Simulation summary

Mo–(CH3)3CN bond cleavage in adsorbed Mo((CH3)3CN) on Mo(321), with both fragments staying adsorbed by harmonic transition-state theory on RPBE//rev-vdW-DF2 => log10 of the forward rate constant in s⁻¹ at 200 °C 6.1, log10 of the forward rate constant in s⁻¹ at 300 °C 7.2, log10 of the forward rate constant in s⁻¹ at 400 °C 8.1, log10 of the backward rate constant in site⁻¹ s⁻¹ at 300 °C and unit coverages 8.8
one In atom on free-standing monolayer 1H-MoS2 with two neighbouring empty S columns by RPBE on r²SCAN+rVV10 geometries (remark: not checked against measurements) => activation energy for penetration of the sheet from the site where it lands 3.46 eV
bare Ru(0001), reaction Hf(NMe2)4 → C8H23HfN4* + H* (by C-H scission; Hf(NMe2)4 = tetrakis(dimethylamido)hafnium) at a full inhibitor layer of pivalic acid (bound by tBuCOOH → C5H9O2* + ½ H2; 3.8 per nm²), 1.57 nm² cell, gas at 10 Pa by transition-state theory on r²SCAN+rVV10 (remark: not checked against measurements; with estimated vibrations) => Arrhenius activation energy at 250 °C, relative to the adsorbed state 1.23 eV, log10 of the first-order pre-exponential factor for reaction of the adsorbed species in s⁻¹ at 250 °C 8.6, log k (base 10, k in s⁻¹) for the surface reaction from the adsorbed state at 250 °C -3.3, log kb (base 10, backward reaction, s⁻¹) at 250 °C 8.3, decadic logarithm of the reaction probability per incident molecule at 250 °C -16.9
Cu2O(100) with 5.6 bridging OH per 100 Å² (model for the native oxide on copper), reaction O-H* + RuCpEt(CO)2 → O-RuEt(CO)2* + CpH (RuCpEt(CO)2 = dicarbonyl(cyclopentadienyl)(ethyl)ruthenium), 1.43 nm² periodic slab, gas held at 10 Pa by transition-state theory on rev-vdW-DF2//r²SCAN+rVV10 (remark: this method missed its lab check on sticking probabilities; a higher saddle may lie on the way) => log10 of the net rate per site in s⁻¹ at 150 °C, ignoring competing reactions -10.7, log10 of the net rate per site in s⁻¹ at 250 °C, ignoring competing reactions -9.0, log10 of the net rate per site in s⁻¹ at 350 °C, ignoring competing reactions -7.8, log10 of the net rate per site in s⁻¹ at 450 °C, ignoring competing reactions -6.9
the Al adatom on Al-terminated D023 Al3Zr(110), ideal cut, lowest-energy termination by r2SCAN (remark: this method missed its lab check on pure metals' adatoms; uses lower magnetic states in which it wasn't relaxed) => migration energy barrier in the [-110] direction 0.85 eV, effective diffusion barrier along [-110], formation energy plus migration barrier, stoichiometric crystal at 300 °C 1.16 eV, energy barrier to migration at right angles to [-110] 1.34 eV, Q⊥ (E_f + Em) for diffusion perpendicular to [-110], stoichiometric crystal at 300 °C 1.64 eV
solid C9H27B3N6 (SMILES CN(C)B1N(C)B(N(C)C)N(C)B(N(C)C)N1C), molecular crystal, space group P-1, 2 formula units per primitive cell by r²SCAN+rVV10//rev-vdW-DF2 (remark: the same calculation in rev-vdW-DF2 missed its lab check on differences between like compounds) => magnitude of the static lattice energy (vibrations neglected) 124.8 kJ mol⁻¹, ΔH_subl at 298 K (est., static energy less 2RT) 119.8 kJ mol⁻¹
the Al adatom on Li-terminated L12 Al3Li(100), top atoms shifted to the lowest form found in the cut's own cell by r²SCAN + transition-state theory with r²SCAN vibrations (remark: this method missed its lab check on pure metals' adatoms; its lowest form is Al on Li's site plus Li adatom; may not be converged with the cell's size; this form of the face wouldn't be stable in equilibrium) => log10 D of the defect itself, not weighted by its concentration, in cm²/s at 300 °C -3.4, log10 of the surface-layer thickness–diffusivity product for mass transport (δD, cm^3 s^-1), 100 °C, at exact stoichiometry -15.3, log10 of the surface-layer thickness–diffusivity product for mass transport (δD, cm^3 s^-1), 300 °C, at exact stoichiometry -12.8, log10 of the surface-layer thickness–diffusivity product for mass transport (δD, cm^3 s^-1), 400 °C, at exact stoichiometry -12.1
amorphous InGaZnO4 quenched at 3 K/ps, Ga atom (bonded to 4 O; 2.03 Å from the defect) at an O vacancy holding one H (charge +1; as H on metal; the missing O was bonded to 1 In and 2 Ga; nearest metals Ga at 1.5 Å, Ga at 2.0 Å, In at 2.5 Å, In at 3.2 Å and Ga at 3.6 Å) by r2SCAN (remark: such values missed their lab check; a learned potential made the glass; includes a lasting rearrangement of the glass) => ⁷¹Ga quadrupole coupling C_Q (eQV_zz/h) 17.9 MHz, asymmetry parameter η of the electric field gradient tensor 0.62
gas-phase dissociation GaMe(NHMe)⁺ → Ga(NHMe) + CH3⁺ by ωB97M-V//ωB97X-D3(BJ) (remark: not checked against measurements) => ΔE of dissociation at 0 K 4.69 eV
vacancy-compensated La-doped Pca2₁ Hf0.5Zr0.5O2, La on 6.25% of cation sites and vacancies on 1.56% of O sites, Hf15Zr15La2O63 SQS supercell, one configuration, matched to the polar phase's (111) plane at 0% biaxial strain, own lowest-energy orientation by LDA (remark: not checked against measurements) => short lattice constant of the pseudocubic cell 5.024 Å, median of the three pseudocubic lattice parameters 5.065 Å, maximum pseudocubic lattice parameter 5.220 Å
(0001) face of wurtzite-structure ZnO after hydroxylation, carrying 5.6 OH bridges per nm², C atom (bonded to 2 H, O and C) of intact adsorbed EtOH, θ = 0.92 nm⁻² by PBEsol ΔSCF on r²SCAN+rVV10 geometries (remark: the slab has an unscreened polarization field; the slab's own field lowers the top's lines by roughly 0.2 eV against the substrate's; at best metastable, as a reacted form is lower; a bond of the surface opens) => C 1s BE (vs. E_vac of the adsorbate-free surface, one-point calibration to experiment) 290.02 eV
polar orthorhombic (Pca21) ZrO2 with Ge on 6.25% of the cation sites, (001) film at -3% biaxial strain, one quasi-random Zr30Ge2O64 cell, lowest unconstrained path found for polarization reversal in 32 formula units by r²SCAN+rVV10 => transition-state cell volume normalised by the number of cation sites 32.53 Å3, calculated Eg (at the transition state) 4.35 eV